Compound; Symmetry; Theory; Rigidity modulus [GPa]; E [GPa]
BeNiAl4O8; P63mc; r2SCAN+U; 133; 333